Computed values

orthorhombic RuSc3C4(001) surface in Immm, no. 71 by r²SCAN => electron work function 2.16 eV
CsCl-type CdSr(210) surface by r²SCAN => electron work function 2.84 eV